Simulation summary

## Hf2CrRh (P4/mmm, No. 123)
PET-OMat-S (machine-learned potential) results
K_0: 155 GPa

## Ta2WRh (Fm-3m, No. 225)
HSE06 hybrid DFT results
K_0: 261 GPa

## PdNi2Tl (P4/mmm)
DFT (PBEsol) results
K_0: 165 GPa

## LiClF6 (R-3, No. 148)
PET-MAD-S 1.6 (machine-learned potential) results
remark: doubtful: it relaxed to a cell whose proportions differ from the given one's by over 8%
K_0: 13 GPa